{"formula": "monoclinic ordered Mg₀.₅Zn₀.₅O", "sg": "Cm", "xc": "PBE", "energy relative to the C2/m order [meV/atom]": 0.501}
{"formula": "NaLiY2S4", "sg": "P1", "case": "Cm order", "xc": "LDA", "remark": "doubtful: it includes the strain energy of another functional's geometry", "energy relative to the C2/m order [meV/atom]": 25.21}